Sc2Ru3Ni (space group R-3m) by r2SCAN => V/N 15.5 Å³/atom
Cd$_2$HgO$_3$ (space group R$\bar{3}$m) by MACE-MPA-0 (machine-learned potential) => lowest ω$_{opt}$(Γ) (< 0 if imaginary) 59.83 cm-1
Au3Cu (space group Pm-3m), Mo substituting for Au, 1 in 24 by r²SCAN+D3(BJ)-ATM => ΔE$_{sub}$ 1.45 eV
W$_5$MoIr$_5$Cu (space group Pm), Ta atom occupying a W lattice site ($\mathrm{Ta_{W}}$) (site 5 of 5), substitution level 1/10 by r2SCAN => ΔE$_{sub}$ -0.62 eV
(001)-oriented TlZnCl$_3$ surface (space group C2/m), 9.7 Å thick film by HSE12 => calculated band gap 5.65 eV
SrGaSb (space group Pnma) by HSE06 (remark: doubtful: it includes the strain energy of another functional's geometry) => E$_{form}$ -0.75 eV/atom
Cd$_3$ZnSe$_2$Te$_2$ (space group Pm), S atom occupying a Se lattice site ($\mathrm{S_{Se}}$) (next to 3 Cd and 1 Zn), substitution level 1/8 by HSE06 (remark: doubtful: it includes the strain energy of another functional's geometry) => ΔE$_{sub}$ 0.03 eV
(010)-oriented YCuSTe surface (space group P2$_1$/c), 7.4 Å thick film by HISS+SOC => calculated band gap 1.66 eV
YZrN$_2$ (space group R$\bar{3}$m) by HSE06 => DOS near E$_F$ (about ±0.2 eV) 0.203 states/eV per atom, average electron speed at the Fermi level 9.462 10⁵ m/s
Ti$_{10}$Ga$_3$As$_3$ (space group P$\bar{6}$2m) by r2SCAN => DOS near E$_F$ (about ±0.4 eV) 0.688 states/eV per atom
Mg2CdHgSe4 (space group Cm), (010) surface, 6.4 Å film by HSE06 => E$_{surf}$ 0.38 J/m^2
Hf$_2$SnSSe$_5$ (space group P3m1), neutral vacant Se site ($\mathrm{Va_{Se}}$) (site 2 of 5), 36-atom simulation cell by r²SCAN+D3(BJ) => mean outward NN displacement Δr around the defect 0.060 Å, maximum host-atom displacement 0.062 Å
HfFeRhIn (space group F$\bar{4}$3m), neutral vacant Rh site ($\mathrm{Va_{Rh}}$), 32-atom supercell, referenced to the pure elements by PBEsol (remark: doubtful) => defect formation energy 2.32 eV
(100)-oriented TlCu$_3$Se$_2$ surface (space group C2/m), 13.8 Å thick film by HISS+SOC => ionization energy 4.60 eV
(0001)-oriented Li$_2$NiO$_2$ surface (space group P$\bar{3}$m1), 4.9 Å thick film by HSE06 => conduction band minimum below the vacuum level 0.93 eV
Ca$_2$Pd$_6$Ge$_3$ (space group P31m), neutral vacant Pd site ($\mathrm{Va_{Pd}}$) (10-fold site), 33-atom simulation cell by r2SCAN => mean outward NN displacement Δr around the defect -0.027 Å, maximum host-atom displacement 0.123 Å
In$_3$Ga$_5$Al$_2$As$_2$Sb$_8$ (space group Pm) by r2SCAN => theoretical density 5.244 g/cm^3, average nearest-neighbor distance 2.625 Å, a 7.599 Å, lattice constant b 4.375 Å, length of lattice vector c 18.01 Å, β (conventional cell) 98.21 degrees
Cd$_4$S$_3$Se (space group Cm) by HSE06 => V/N 26.4 Å³/atom
BaSr2RhO5 (space group Immm), (010) surface, 5.9 Å film by rVV10+SOC => magnetic moment 0.11 Bohr magnetons per atom
Ni3Cu7 (space group C2/m), (010) surface, 3.5 Å film by HSE06 => DOS near E$_F$ (about ±0.2 eV) 0.364 states/eV per atom
Zr$_2$CoNiGe$_2$ (space group Pmc2$_1$) by HISS => calculated band gap 0.00 eV
alpha-RbN3 (space group I4/mcm) by GW (G0W0 from r²SCAN) => calculated band gap 7.19 eV
MgCd$_2$Sn$_2$Se$_5$ (space group R3m) by r²SCAN-L => calculated band gap 0.00 eV
NdTe, (001) surface slab, ~10 Å thick, outermost Nd replaced by Mn by HSE06 => calculated band gap 0.00 eV
Sn$_4$GeSi$_3$ (space group P1), neutral vacant Ge site ($\mathrm{Va_{Ge}}$), 32-atom supercell, referenced to the pure elements by MACE-MPA-0 (machine-learned potential) => defect formation energy 0.58 eV
Sr2Ca4La (space group P3m1), (11-20) surface, 9.7 Å film by WC => work function 1.38 eV
(311)-oriented CmO$_2$ surface (space group Fm$\bar{3}$m), 9.7 Å thick film by r2SCAN (remark: doubtful) => work function 4.87 eV
(100)-oriented Fe$_3$S surface (space group I$\bar{4}$), 8.9 Å thick film by r2SCAN => DOS near E$_F$ (about ±0.2 eV) 0.691 states/eV per atom, spin polarization ratio near the Fermi energy -37.97 %, maximum local spin moment 2.857 μB
PtNb2S4Se2 (space group C2/m), sheet, 2 layers by r²SCAN+SOC => work function 5.36 eV
Mg$_5$Au$_6$Ga (space group C2/m), neutral antisite Ga on the Mg sublattice ($\mathrm{Ga_{Mg}}$) (next to 8 Au), 24-atom simulation cell by HSE06 (remark: doubtful) => DOS near E$_F$ (about ±0.4 eV) 0.262 states/eV per atom
Y$_3$Sc$_2$InN$_6$ (space group P2/m), C atom occupying a N lattice site ($\mathrm{C_{N}}$) (next to 2 Sc and 4 Y), substitution level 1/12 by r²SCAN+D3(BJ)-ATM (remark: doubtful: the k-mesh, or the interpolation on it, may be too coarse) => calculated maximum bandgap in the neighbourhood of the Fermi energy 0.283 eV
Cu$_2$SnCl$_6$ (space group R3), two-dimensional crystal, layer count 2 by TASK (remark: doubtful) => ionization energy 5.65 eV